Simulation summary

When LiCaFeAs<sub>2</sub> in Cmc2<sub>1</sub> is calculated with r²SCAN, the magnetic moment is 0.00 μ_B/atom.

We ran r2SCAN+rVV10 on KLi<sub>2</sub>AlF<sub>6</sub> in Imm2 and found that its magnetic moment is 0.00 μ_B/atom.

We ran r2SCAN+rVV10 on Y<sub>2</sub>SiCl<sub>2</sub> in R-3m and found that its magnetic moment is 0.00 μ_B/atom.

When Hg3GeF6 in P2/m is calculated with rev-vdW-DF2, the magnetic moment is 0.00 μ_B/atom.

We ran r2SCAN+rVV10 on Ba<sub>2</sub>Cu<sub>2</sub>HfSe<sub>5</sub> in C2/m and found that its magnetic moment is 0.00 μ_B/atom.

We ran r2SCAN+rVV10 on CaPtN in P-6m2 and found that its magnetic moment is 0.00 μ_B/atom.

We ran r2SCAN+rVV10 on ordered SrI<sub>1.5</sub>Br<sub>0.5</sub> in Pmc2<sub>1</sub> and found that its magnetic moment is 0.00 μ_B/atom.

We ran r²SCAN on cubic Sr2Si in Fm-3m and found that its magnetic moment is 0.00 μ_B/atom.

When dilithium telluride (Li<sub>2</sub>Te) in Pnma is calculated with r²SCAN, the magnetic moment is 0.00 μ_B/atom.

When Ba2TbTaO6 in I4/m is calculated with r²SCAN (remark: 4f moments left out), the magnetic moment is 0.00 μ_B/atom.

We ran r²SCAN on LaTh in P4/mmm and found that its magnetic moment is 0.00 μ_B/atom.

When PbMgF4 in Cmc21 is calculated with r²SCAN, the magnetic moment is 0.00 μ_B/atom.